Simulation summary

compound; space group; system; method; result
C; Fd-3m; Ru on C's site; r²SCAN; "shortest Ru–C separation, defect charge +1 1.81 Å; displacement of Ru from the lattice site in charge state +1 0.03 Å"
3C-carborundum; -; Ru-on-Si substitution (RuSi); HSE06; "shortest Ru–C separation, defect charge +2 1.92 Å; displacement of Ru from the lattice site in charge state +2 0.01 Å; shortest Ru–C separation, defect charge +1 1.95 Å; displacement of Ru from the lattice site in charge state +1 0.00 Å; shortest Ru–C separation, defect charge 0 1.97 Å; displacement of Ru from the lattice site in charge state 0 0.01 Å"